## triclinic Mn₅OF₁₁ (P1)
r2SCAN+U results
free path beyond which half of the heat is carried at 300 K by the Boltzmann equation in r2SCAN+U: 11.7 nm
share of the heat-carrying phonons' scattering that is by four-phonon collisions at 300 K by the Boltzmann equation in r2SCAN+U: 14.2 %

## Na3MoO4 (Pmn21)
r2SCAN+U results
free path beyond which half of the heat is carried at 300 K by the Boltzmann equation in r2SCAN+U: 13.9 nm
share of the heat-carrying phonons' scattering that is by four-phonon collisions at 300 K by the Boltzmann equation in r2SCAN+U: 21.0 %
rise in the lattice thermal conductivity in r2SCAN+U at 300 K with one isotope of each element: 0.7 %

## orthorhombic TiFe₂O₅ (Cmcm)
r2SCAN+U results
free path beyond which half of the heat is carried at 300 K by the Boltzmann equation in r2SCAN+U: 87.1 nm
share of the heat-carrying phonons' scattering that is by four-phonon collisions at 300 K by the Boltzmann equation in r2SCAN+U: 7.9 %
share of the lattice thermal conductivity in r2SCAN+U at 300 K that is left in grains of 50 nm: 48.6 %

## orthorhombic NaV₃O₁₃P₂ (Pna2₁)
r2SCAN+U results
free path beyond which half of the heat is carried at 300 K by the Boltzmann equation in r2SCAN+U: 13.2 nm
share of the heat-carrying phonons' scattering that is by four-phonon collisions at 300 K by the Boltzmann equation in r2SCAN+U: 19.7 %

## tetragonal Ni₂MgO₄ (I4₁/amd)
r2SCAN+U results
free path beyond which half of the heat is carried at 300 K by the Boltzmann equation in r2SCAN+U: 78.5 nm
share of the heat-carrying phonons' scattering that is by four-phonon collisions at 300 K by the Boltzmann equation in r2SCAN+U: 2.3 %
rise in the lattice thermal conductivity in r2SCAN+U at 300 K with one isotope of each element: 1.92 %

## Cu2NiO4 (C2/c)
r2SCAN+U results
free path beyond which half of the heat is carried at 300 K by the Boltzmann equation in r2SCAN+U: 45.1 nm
share of the heat-carrying phonons' scattering that is by four-phonon collisions at 300 K by the Boltzmann equation in r2SCAN+U: 10.0 %

## sarcopside Fe₃P₂O₈
r2SCAN+U results
free path beyond which half of the heat is carried at 300 K by the Boltzmann equation in r2SCAN+U: 31.4 nm
share of the heat-carrying phonons' scattering that is by four-phonon collisions at 300 K by the Boltzmann equation in r2SCAN+U: 8.5 %

## perovskite YTiO3 (Pnma)
r2SCAN+U results
free path beyond which half of the heat is carried at 300 K by the Boltzmann equation in r2SCAN+U: 30.4 nm
share of the heat-carrying phonons' scattering that is by four-phonon collisions at 300 K by the Boltzmann equation in r2SCAN+U: 6.0 %

## monoclinic Cd₃Ni₃As₄O₁₆ (P2₁/c)
r2SCAN+U results
free path beyond which half of the heat is carried at 300 K by the Boltzmann equation in r2SCAN+U: 1.8 nm
share of the heat-carrying phonons' scattering that is by four-phonon collisions at 300 K by the Boltzmann equation in r2SCAN+U: 28.1 %

## triclinic Cu₁₁O₂₆As₆ (P1̄)
r2SCAN+U results
free path beyond which half of the heat is carried at 300 K by the Boltzmann equation in r2SCAN+U: 40.4 nm
share of the heat-carrying phonons' scattering that is by four-phonon collisions at 300 K by the Boltzmann equation in r2SCAN+U: 14.5 %

## NaCrGe2O6 (C2/c)
r2SCAN+U results
free path beyond which half of the heat is carried at 300 K by the Boltzmann equation in r2SCAN+U: 20.1 nm
share of the heat-carrying phonons' scattering that is by four-phonon collisions at 300 K by the Boltzmann equation in r2SCAN+U: 16.0 %

## triclinic CrMn₂Pb₂O₉ (P1̄)
r2SCAN+U results
free path beyond which half of the heat is carried at 300 K by the Boltzmann equation in r2SCAN+U: 4.1 nm
share of the heat-carrying phonons' scattering that is by four-phonon collisions at 300 K by the Boltzmann equation in r2SCAN+U: 13.4 %

## orthorhombic CrBiO₃
r2SCAN+U results
free path beyond which half of the heat is carried at 300 K by the Boltzmann equation in r2SCAN+U: 1.9 nm
share of the heat-carrying phonons' scattering that is by four-phonon collisions at 300 K by the Boltzmann equation in r2SCAN+U: 34.5 %

## orthorhombic V₂Mn₃O₈ (Cmce)
r2SCAN+U results
free path beyond which half of the heat is carried at 300 K by the Boltzmann equation in r2SCAN+U: 37.1 nm
share of the heat-carrying phonons' scattering that is by four-phonon collisions at 300 K by the Boltzmann equation in r2SCAN+U: 6.0 %

## triclinic V₂NiO₆ (P1̄)
r2SCAN+U results
free path beyond which half of the heat is carried at 300 K by the Boltzmann equation in r2SCAN+U: 32.3 nm
share of the heat-carrying phonons' scattering that is by four-phonon collisions at 300 K by the Boltzmann equation in r2SCAN+U: 5.7 %
rise in the lattice thermal conductivity in r2SCAN+U at 300 K with one isotope of each element: 0.33 %

## triclinic Mo₂La₃O₁₀ (P1)
r2SCAN+U results
free path beyond which half of the heat is carried at 300 K by the Boltzmann equation in r2SCAN+U: 18.6 nm
share of the heat-carrying phonons' scattering that is by four-phonon collisions at 300 K by the Boltzmann equation in r2SCAN+U: 5.1 %

## Ti2V4O9 (P-3c1)
r2SCAN+U results
free path beyond which half of the heat is carried at 300 K by the Boltzmann equation in r2SCAN+U: 69.7 nm
share of the heat-carrying phonons' scattering that is by four-phonon collisions in r2SCAN+U at 300 K: 2.98 %

## orthorhombic Ti₄FeMgO₁₀ (Amm2)
r2SCAN+U results
free path beyond which half of the heat is carried at 300 K by the Boltzmann equation in r2SCAN+U: 58.7 nm
share of the heat-carrying phonons' scattering that is by four-phonon collisions at 300 K by the Boltzmann equation in r2SCAN+U: 6.9 %

## orthorhombic Ni₁₁Zn₂O₁₃ (Immm)
r2SCAN+U results
free path beyond which half of the heat is carried at 300 K by the Boltzmann equation in r2SCAN+U: 183.1 nm
share of the heat-carrying phonons' scattering that is by four-phonon collisions at 300 K by the Boltzmann equation in r2SCAN+U: 6.3 %

## NiP4O11 (P21/c)
r2SCAN+U results
free path beyond which half of the heat is carried at 300 K by the Boltzmann equation in r2SCAN+U: 31.5 nm
share of the heat-carrying phonons' scattering that is by four-phonon collisions at 300 K by the Boltzmann equation in r2SCAN+U: 21.3 %

## monoclinic Mn₂LiP₃O₁₀ (P2₁/m)
r2SCAN+U results
free path beyond which half of the heat is carried at 300 K by the Boltzmann equation in r2SCAN+U: 23.5 nm
share of the heat-carrying phonons' scattering that is by four-phonon collisions at 300 K by the Boltzmann equation in r2SCAN+U: 15.7 %

## trigonal CoAs₂O₆ (P3̄1m)
r2SCAN+U results
free path beyond which half of the heat is carried at 300 K by the Boltzmann equation in r2SCAN+U: 49.7 nm
share of the heat-carrying phonons' scattering that is by four-phonon collisions at 300 K by the Boltzmann equation in r2SCAN+U: 4.3 %

## orthorhombic VTi₂O₄ (Fdd2)
r2SCAN+U results
free path beyond which half of the heat is carried at 300 K by the Boltzmann equation in r2SCAN+U: 40.4 nm
share of the heat-carrying phonons' scattering that is by four-phonon collisions in r2SCAN+U at 300 K: 2.8 %

## monoclinic VLi₅Si₂O₈ (C2)
r2SCAN+U results
free path beyond which half of the heat is carried at 300 K by the Boltzmann equation in r2SCAN+U: 34.1 nm
share of the heat-carrying phonons' scattering that is by four-phonon collisions at 300 K by the Boltzmann equation in r2SCAN+U: 8.4 %

## MnPt3O6 (Cmmm)
r2SCAN+U results
free path beyond which half of the heat is carried at 300 K by the Boltzmann equation in r2SCAN+U: 147.4 nm
share of the heat-carrying phonons' scattering that is by four-phonon collisions at 300 K by the Boltzmann equation in r2SCAN+U: 7.8 %
rise in the lattice thermal conductivity in r2SCAN+U at 300 K with one isotope of each element: 0.73 %

## trigonal Ti₄Ni₁₅O₂₄ (P3̄m1)
r2SCAN+U results
free path beyond which half of the heat is carried at 300 K by the Boltzmann equation in r2SCAN+U: 136.2 nm
share of the heat-carrying phonons' scattering that is by four-phonon collisions at 300 K by the Boltzmann equation in r2SCAN+U: 3.0 %

## γ-WFe₂O₆
r2SCAN+U results
free path beyond which half of the heat is carried at 300 K by the Boltzmann equation in r2SCAN+U: 41.7 nm
share of the heat-carrying phonons' scattering that is by four-phonon collisions at 300 K by the Boltzmann equation in r2SCAN+U: 6.0 %
rise in the lattice thermal conductivity in r2SCAN+U at 300 K with one isotope of each element: 0.57 %

## monoclinic Ta₂FeMg₂O₈ (C2/c)
r2SCAN+U results
free path beyond which half of the heat is carried at 300 K by the Boltzmann equation in r2SCAN+U: 28.8 nm
share of the heat-carrying phonons' scattering that is by four-phonon collisions at 300 K by the Boltzmann equation in r2SCAN+U: 5.0 %

## rhombohedral CeNiB₂O₆ (R3̄)
r2SCAN+U results
free path beyond which half of the heat is carried at 300 K by the Boltzmann equation in r2SCAN+U: 33.8 nm
share of the heat-carrying phonons' scattering that is by four-phonon collisions at 300 K by the Boltzmann equation in r2SCAN+U: 4.8 %

## NiAsO3 (P1)
r2SCAN+U results
free path beyond which half of the heat is carried at 300 K by the Boltzmann equation in r2SCAN+U: 41.1 nm
share of the heat-carrying phonons' scattering that is by four-phonon collisions at 300 K by the Boltzmann equation in r2SCAN+U: 5.0 %

## monoclinic NiLi₄Si₂O₇ (Cc)
r2SCAN+U results
free path beyond which half of the heat is carried at 300 K by the Boltzmann equation in r2SCAN+U: 32.9 nm
share of the heat-carrying phonons' scattering that is by four-phonon collisions at 300 K by the Boltzmann equation in r2SCAN+U: 4.9 %

## TiV2O4 (Fd-3m)
r2SCAN+U results
free path beyond which half of the heat is carried at 300 K by the Boltzmann equation in r2SCAN+U: 90.4 nm
share of the heat-carrying phonons' scattering that is by four-phonon collisions at 300 K by the Boltzmann equation in r2SCAN+U: 7.0 %
share of the lattice thermal conductivity in r2SCAN+U at 300 K that is left in grains of 50 nm: 39.5 %